Computed values

[HSE06] InGaZnO4 (space group P2/m), Sn(In)–Li(Zn) center, ordered-cation cell, In site, coordination number 6 (O), d_avg = 2.19 Å, M = 1 μB (q = +1), M = 0 μB (q = 0), metastable at q = +1 (remark: the pair isn't bound at some charges; such values missed their lab check): ħω_eff, charge state q = +1, along the +1/0 configuration coordinate = 27 meV, Franck–Condon shift d_FC in charge state 0, from the geometry of charge state +1 = 1.17 eV, HR factor, q = 0, starting at the q = +1 geometry = 31, ħω_eff, charge state q = 0, along the +1/0 configuration coordinate = 33 meV, PL band width W(0 K) for electron capture by the +1 state = 0.53 eV
[PBEsol] antipolar ZrO2 (Pbca, No. 61) with 3.12% N occupancy of the anion positions and 1.56% of the O positions unoccupied to compensate, epitaxially matched to polar-phase (001) at 0% in-plane biaxial strain, oriented to minimize its own energy, Zr32O61N2 cell (remark: not checked against measurements): total energy difference with respect to the Pca2_1 ferroelectric film = -7.3 meV per formula unit
[HSE06 on r2SCAN+rVV10 geometries] (Y, Nb):ZrO2, antipolar orthorhombic Pbca, Y/(all cations) = 6.25%, Nb/(all cations) = 6.25%, epitaxially strained to the (001) plane of the polar phase at +2% biaxial strain, in its own lowest-energy orientation, single Zr28Y2Nb2O64 SQS (remark: not checked against measurements): calculated band gap (counting any defect levels) = 4.6 eV
[r2SCAN on r2SCAN+rVV10 geometries] hydroxylated hexagonal La2O3(0001) surface at a coverage of 10.0 OH nm⁻², surface O atom (bonded to 3 La, and to Al of the adsorbate; 0.3 Å below the adsorbate-free surface's top heavy atom) beside the adsorbed product of the step O-AlMeCl* + H2O → O-AlCl(OH)* + CH4 (earlier: AlMe2Cl monomer binds at O-H and loses Me as CH4), 0.83 nm⁻² coverage (remark: one of several forms of this termination; the surface is metastable, as it has a lower form; the product may have lower forms): ground-state QTAIM charge of O = -1.51 e
[LC-ωPBE-D3(BJ)/SMD//B3LYP-D4 with no outer waters] aqueous conversion of [VO(C6H6O7)(OH)(H2O)] (distorted octahedral, singlet, ligand bound by 1 alcohol O and 2 carboxyl O, protonated at carboxyl O ×2) to [VO(C6H7O7)(OH)2] (octahedral, singlet, ligand bound by 1 alcohol OH and 2 carboxyl O, protonated at carboxyl O ×2 and coordinated alcohol O), balanced by liquid water; ligand, in any protonation state: citrate (remark: not checked against measurements): standard Gibbs free energy change at 25 °C = 6.7 kJ mol⁻¹
[HSE06] w-AlN, Zn(Al)–Y(Al) center, charge +1, spin 1, about C1 symmetry, nucleus: Y with 5 N at 2.14 to 2.86 Å, part of the defect, 2.18 Å from the atom with the most spin: local spin population from Voronoi analysis = 0.043 electrons, s-orbital spin population in the atom's PAW sphere = 0.003 electrons, net p-electron spin within the atom's projector augmented-wave sphere = 0.053 electrons, N_d↑ − N_d↓ in the atom's PAW sphere = 0.055 electrons, f-orbital spin population in the atom's PAW sphere = 0.007 electrons
[PBEsol ΔSCF on r2SCAN+rVV10 geometries] GaN(10-10), with one OH on each top Ga and one H on each top N, Hf atom (in C8H25HfN4; bonded to 4 N, and to 2 O of the surface) of reacted Hf(NMe2)4 (split into C6H18HfN3 (on O) and C2H7N (with H from the slab, with no bond to the surface)), coverage 1.01 per nm² (remark: not checked against measurements; other products may be lower; less sure for a transition metal in a compound): Hf 4f7/2 BE shift vs. Hf coordinated by 4 N in a free TDMAH molecule = -0.53 eV
[ωB97X-D3(BJ)] reactant complex of the gas-phase abstraction Rh(MeCp)(chd) + OH → Rh(cyclo[C(CH2)CHCHCHCH])(chd) + H2O, doublet; chd: 1,3-cyclohexadiene: ΔS(298 K, 1 bar) relative to separated reactants = -140.4 J/(mol K), rhodium–oxygen interatomic distance for the additional bond joining the reactants = 2.09 angstrom, Rh–O Mayer BO (additional inter-reactant bond) = 0.68, sum of Hirshfeld atomic charges Σq over the fragment from reactant 1 = 0.33 e, fragment spin population of reactant 1 = 0.87
[HSE06 ΔSCF on r2SCAN geometries] amorphous In-Ga-O with In:Ga = 1:1, O atom (of those within 4 Å) whose 1s level changes most at interstitial H (charge -1) (remark: not checked against measurements; a learned potential made the glass; without the cell's charged background, about 0.2 eV higher per unit of positive charge; some sites include a lasting rearrangement of the glass; most sites probably have a lower form): O 1s ⟨ΔE_b⟩ over 32 sites (zero at the mean O binding energy of the film without defects) = -0.19 eV, O 1s chemical shift with respect to the average O 1s binding energy in the defect-free film, lowest of 32 sites = -0.80 eV, E_b(O 1s, highest of 32 sites) − E_b(O 1s, defect-free film mean) = 0.59 eV, O 1s BE shift vs. the defect-free film's O mean (average of the 3 sites with 3 Ga as bonded neighbors) = 0.23 eV, O 1s core-level binding energy shift relative to the O average in the defect-free film, averaged over the 7 sites bonded to 2 In and 1 Ga = -0.38 eV, O 1s core-level binding energy shift relative to the O average in the defect-free film, averaged over the 4 sites bonded to 2 In and 2 Ga = 0.07 eV
[r²SCAN] amorphous In-Ga-Zn oxide (In:Ga:Zn = 10:1:1), In atom (bonded to 6 O; to 5 O without the defect; 2.63 Å from the defect) at interstitial H (charge -1; as a hydroxyl; nearest metals In at 2.5 Å, In at 2.6 Å, In at 2.7 Å, In at 2.7 Å and In at 3.0 Å) (remark: not checked against measurements; a learned potential made the glass; it may ionize in a larger cell; metals trap two of the electrons, and in HSE06 such forms are almost never as stable as charge +1; includes a lasting rearrangement of the glass; without the cell's charged background, about 0.2 eV higher per unit of positive charge; with the core hole its sign may differ): initial-state In 1s core-level shift (CLS) from the mean In binding energy in the defect-free film = 0.43 eV, initial-state In 1s core-level shift (CLS) from the same atom's binding energy in the pristine structure = -0.40 eV
[transition-state theory on r2SCAN+rVV10] amorphous-phase AlOF, ligand transfer F* + Zn(CH3)2 → CH3* + ZnF(CH3), which hands CH3 to a top Al atom (originally bonded to 4 F and 2 O), lateral cell area of 1.39 nm² (remark: this method missed its lab check on barriers; a higher saddle may lie on the way; a lower path may exist; one site of one small amorphous model; the barrier may be largely the molecule's release from another site; the products lie above the transition state; the starting site has a lower form): lg(r/s⁻¹) per free surface site at 150 °C, starting from the gas at a pressure of 1 Torr = -5.1, lg(r/s⁻¹) per free surface site at 250 °C, starting from the gas at a pressure of 1 Torr = -4.0, lg(r/s⁻¹) per free surface site at 350 °C, starting from the gas at a pressure of 1 Torr = -3.2, lg(k/s⁻¹) at 150 °C, reactant already adsorbed = -1.6, lg(k/s⁻¹) at 250 °C, reactant already adsorbed = 1.0, lg(k/s⁻¹) at 350 °C, reactant already adsorbed = 2.8
[r²SCAN] Ti diffusion along the Σ5 (210)[001] symmetric tilt grain boundary in fcc Rh (remark: this method missed its lab check): diffusion activation energy along [001], including any defect formation = 2.00 eV, diffusion activation energy along [1-20], including any defect formation = 2.31 eV, activation energy difference relative to bulk diffusion, along the easiest direction = -1.72 eV, lowest grain-boundary diffusion activation energy relative to bulk, including the segregation energy = -1.79 eV
[r²SCAN] monoclinic ZrO2 (space group P21/c), C on O's site next to Sr on Zr's site, charge 0, on the O site with 3 Zr at 2.05 to 2.16 Å: net atomic charge from Bader analysis for one O atom 2.3 Å from the center of the defect = -1.25 e, net atomic charge from Bader analysis for one Zr atom 2.5 Å from the center of the defect = 2.47 e, net atomic charge from Bader analysis for one O atom 2.5 Å from the center of the defect = -1.29 e, O QTAIM charge (single atom, 2.6 Å from the defect centre, lower-valued of 2 site types there) = -1.28 e, q_Bader(O) for one atom 2.6 Å from the defect center (higher of 2 distinct values at this distance) = -1.22 e, net atomic charge from Bader analysis for one Zr atom 2.6 Å from the center of the defect = 2.58 e
[r2SCAN+rVV10] amorphous SiO2 slab bearing 4.1 OH per square nanometer of surface, band of the Si-O stretch of OH bonded to Si (mixed with the bend of OH bonded to Si; the lower in wavenumber of 2 such; one mode per cell) at the reacting site after the step O-H* + Si(nPr)Cl3 → O-Si(nPr)Cl2* + HCl, lateral cell size 1.5 nm² (remark: not checked against measurements; one small patch, and a learned potential made the glass; the product may have lower forms): absolute IR intensity A per cell (E-field perpendicular to the surface) = 46 km/mol
[transition-state theory on r2SCAN+rVV10] β-Si3N4(0001) slab covered with 6.0 F/nm² and 6.0 NH/nm², etch step H(g) → H (on the site's own Si), with the surface's N-Si parted (the first reaction of H• near the Si-N back bond (to *NH) of (*N)2(*NH)SiF), periodic slab with a lateral area of 1.50 nm² (remark: this method missed its lab check on barriers; a lower path may exist; another bond may react more easily; semilocal DFT tends to lower or remove radicals' barriers; the saddle may be that of another motion): log10 of the rate of passage through the TS in s⁻¹ per free site from the gas-phase reactant at 1 Torr and 25 °C = -18.5, log10 of the rate of passage through the TS in s⁻¹ per free site from the gas-phase reactant at 1 Torr and 250 °C = -8.7, log10 of the rate of passage through the TS in s⁻¹ per free site from the gas-phase reactant at 1 Torr and 600 °C = -3.5
[r2SCAN+rVV10] zinc-blende-type AlN alloyed with In and Gd at cation fractions of 12.5% and 12.5%, respectively, no applied stress, one SQS realization with cell contents Al36In6Gd6N48 (remark: not checked against measurements): lattice constant a = 4.555 angstrom